Simulation summary

PBEsol run on Ni2SrBa3P2O12 in P-4m2, no. 115 finished: optical constant n at 589 nm = 1.738, optical constant n at 193 nm = 2.318, optical extinction coefficient at a wavelength of 193 nm = 0.420